Simulation summary

Li$_3$Mg$_3$Ag$_2$ [#38], (001) biaxial strain, ε = +2% / DFT-PBEsol / cell parameter a 4.908 Å / unit-cell parameter b 6.007 Å / c lattice constant 10.03 Å / density 3.477 g/cm³ / average nearest-neighbor distance 2.851 Å / minimum distance from Mg to its nearest neighbors 2.808 Å